Computed values

When tetragonal Zr2SiGeO8 (I-4m2) (under biaxial strain of +2% in the (110) plane, other dimensions fixed) is calculated with DFT-r2SCAN, the energy relative to the unstrained cell is 14.11 meV/atom and the mean in-plane stress, positive in tension is 9.529 GPa.

When orthorhombic YInO3 (under biaxial strain of +1.6% in the (010) plane, other dimensions fixed) is calculated with r²SCAN+D3(BJ), the energy relative to the unstrained cell is 8.511 meV/atom and the mean in-plane stress, positive in tension is 6.385 GPa.

When wurtzite CdS (P63mc) (+2% uniaxial strain along [0001], other dimensions held) is calculated with Stillinger-Weber (force field), the energy relative to the unstrained cell is 3.731 meV/atom and the uniaxial stress, positive in tension is 2.364 GPa.

We ran DFT-PBEsol on zinc-blende CdTe (F-43m) (+0.8% uniaxial strain along [110]) and found that its energy relative to the unstrained cell is 0.244 meV/atom and its uniaxial stress, positive in tension is 0.318 GPa.